Simulation summary

| Formula | Space group | System | Method | Ru magnetic moment [Bohr magnetons] |
|---|---|---|---|---|
| Rh | Fm-3m | solute Ru on the (111) surface, unreconstructed, with the B step (close-packed, with a triangular microfacet), on the vicinal (332) surface with terraces 12.3 Å wide, one Ru per 8.0 Å of step, with Ru attached to the step as an adatom | LDA on rescaled PBEsol geometries | 0.0 |